Calculated properties

compound & space group & case & method & superconducting temperature with 0.1 electrons per atom in r2SCAN [K] & superconducting temperature by anisotropic theory with 0.1 electrons per atom in r2SCAN [K] & electron-phonon coupling λ with 0.1 electrons per atom in r2SCAN & logarithmic mean energy of the phonons that couple with 0.1 electrons per atom in r2SCAN [meV] \\
\hline
ZrSeS & P3m1 & carriers: electrons, per-atom: 0.1 & r2SCAN meta-GGA & 0.9 & 1.0 & 0.42 & 15.6 \\